vdW-DF3-opt2 gives 2H-Au (remark: doubtful) an E − E_fcc of 2.52 meV atom⁻¹.

DFT-PBEsol predicts that Cu (Im-3m) (remark: doubtful) has an E − E_fcc of 35.07 meV atom⁻¹.